Simulation summary

- C6H10N4O [P-1]: HSE06+D3 lattice parameter a 7.076 Å, b lattice parameter 8.173 Å, unit-cell edge length c 8.398 Å, theoretical density 1.223 g/cm³, avg. NN distance r_NN 1.116 Å, min. N–1NN distance 1.012 Å
- pretulite (ScPO4), +1.6% axial strain in the [100] direction: mBJ (remark: doubtful) directionally averaged hole effective mass (harmonic mean) 3.284 mₑ
- Ga4Bi3N [Pm-3m]: r²SCAN theoretical density 8.289 g/cm³, avg. NN distance r_NN 2.845 Å, lattice parameter a 5.691 Å, average nearest-neighbor distance at the 6-coordinate Bi site 2.845 Å
- HfCuIr2Co2Al2 [P-4m2], -1.5% biaxial strain in the (001) plane: BLYP near-Fermi-level density of states (DOS, window half-width ≈ 0.2 eV) 0.407 states/eV per atom
- Ca2MnO3 [Immm]: GGA-PBEsol energy at which optical absorption first reaches 10 per micrometre 3.256 eV, reflectance R at λ = 589 nm 16.66 %, index of refraction at 589 nm 2.376, extinction coefficient at 589 nm 0.073, index of refraction at 193 nm 2.104, extinction coefficient at 193 nm 0.947
- ordered Cd0.25Hg0.75S [P-43m], ε_biax = -3% in the (110) plane: TM E(ε) − E(0) 6.619 meV/atom, ⟨σ_∥⟩ (tension positive) -1.371 GPa
- Hf3W2Se9Te [P3m1]: r2SCAN+rVV10 average volume per atom 24 A^3/atom
- Ba2PdNiSb2 [P-6m2]: PBEsol+DMFT maximum long-time d-shell magnetic moment in the paramagnetic phase 0.506 μB, maximum short-time (τ = 0) d-shell moment 0.992 μB, quasiparticle mass renormalization 2.376
- YZn2O6 [P-31m]: GGA-PBEsol (remark: doubtful: two programs disagree under PBEsol) reflectance R at λ = 589 nm 59.39 %, index of refraction at 589 nm 1.277, index of refraction at 193 nm 1.829
- ordered Nb3Al0.5Ga0.5 [Amm2]: BEEF-vdW (remark: doubtful: it includes the strain energy of another functional's geometry) E_form -0.2 eV per atom
- ScSe3 [Cmcm], +1.2% axial strain in the [010] direction: rev-vdW-DF2 calculated energy gap 0.0 eV
- FeRh2In [P4/mmm], P4/mmm order with 33% unlike pairs: PET-OMat-S (machine-learned potential) energy relative to the ordered Fm-3m structure -11.23 meV/atom